DFT results

HfZrO4 (space group P21), (001) surface, 10.5 Å film
functional: LAK
IP: 4.04 eV

SiGeO4 (space group P63)
functional: DFT (PBE)
calculated E_g: 4.18 eV